SrCaMgAs2 [Cmc21] / r²SCAN+rVV10 / average QTAIM charge of Sr 1.44 e / average QTAIM charge of Ca 1.39 e / average QTAIM charge of Mg 1.56 e / average QTAIM charge of As -2.19 e
C18H36N8O8S2 [P-1] / HSE06 hybrid DFT / computed energy band gap 4.39 eV